At the hybrid DFT (HSE06) level, Fe2Ti3Sb(PO4)6 (P1) shows a calculated band-gap energy of 1.9 eV.

At the r²SCAN+rVV10 level, LiAuBr2 (R-3m) shows a calculated band-gap energy of 2.8 eV.

At the hybrid DFT (HSE06) level, α-disodium disilicate shows a calculated band-gap energy of 6.3 eV.

According to hybrid DFT (HSE06), CsLiReCl6 (P312) has a calculated band-gap energy of 3.1 eV.